With r2SCAN meta-GGA, we obtain for monoclinic AsO$_{2}$Cl$_{3}$ (Cc) an E$_{f}$ of -0.58 eV per atom.
Calculations on SI2O6 (C2/c) with r²SCAN+rVV10 yield a theoretical density of 4.44 g/cm³, an energy relative to the most stable decomposition products of -23 meV per atom and an atomization energy per atom of 3.28 eV per atom.
With r2SCAN meta-GGA, we obtain for AcYO2Cl2 (Imma) an E$_{f}$ of -3.45 eV per atom.
With r²SCAN+U, we obtain for cubic Cs$_{2}$MgVF$_{6}$ (Fm$\bar{3}$m) (remark: the magnetic order is undecided) a maximum local magnetic moment of 2.35 μ_B, a magnetisation μ$_{0M}$ of 0.23 T and an E(lowest non-FM order) − E(FM) of 0.0 meV per magnetic atom.
Calculations on tetragonal CsRb$_{3}$Cl$_{4}$ (P4/mmm) with evGW0 from r²SCAN yield an evGW0 direct band gap of 8.73 eV.
Calculations on orthorhombic MnVO$_{4}$ (Imma) with r²SCAN+U yield a theoretical density of 4.46 g/cm³ and an energy relative to the most stable decomposition products of 5 meV per atom.
With r2SCAN meta-GGA, we obtain for cubic TaRhSb (F$\bar{4}$3m) a volume of 19.6 A^3/atom.
Calculations on Cd2CoFeO6 (P21/c) with r²SCAN+U yield an E$_{f}$ of -1.14 eV per atom.
With r2SCAN meta-GGA, we obtain for tetragonal ZnNi$_{2}$F$_{6}$ (P4$_{2}$/mnm) a maximum local magnetic moment of 1.71 μ_B, a magnetisation μ$_{0M}$ of 0.00 T and an E(lowest non-FM order) − E(FM) of -19 meV per magnetic atom.
With HSE06 hybrid DFT, we obtain for LuMgO2F (P63/mmc) a computed band gap of 5.22 eV.
With r2SCAN meta-GGA, we obtain for cubic NaBeAs (P2$_{1}$3) a magnetic moment per atom of 0.00 μ_B/atom.
Calculations on rhombohedral Li$_{8}$Ba$_{2}$Cd$_{9}$ (R$\bar{3}$m) with r2SCAN meta-GGA yield a theoretical density of 4.94 g/cm³, an energy relative to the most stable decomposition products of 41 meV per atom, an atomization energy per atom of 1.61 eV per atom and a DOS at the Fermi level of 0.49 per eV per atom.